At the r2SCAN level, Sb-doped Σ9 (114)[1-10] symmetric tilt grain boundary in bcc Mo (energetically preferred site, 0.84 nm² of boundary area per solute atom) shows a nearest Mo neighbor distance of the Sb solute of 2.76 Å, a net Bader charge of the Sb solute of -0.31 e and a Voronoi volume V_V of solute Sb of 20.2 Å^3.